Pca2₁ Hf0.5Zr0.5O2 with 6.25% Al on cation sites and 3.12% Cl on anion sites, zero stress, single Hf15Zr15Al2O62Cl2 SQS, single domain, axis 1 ∥ long axis, axis 3 ∥ P (fluorite reference) / DFT-LDA (remark: not checked against measurements) / d33,f with in-plane substrate clamping, along c -5.18 pm/V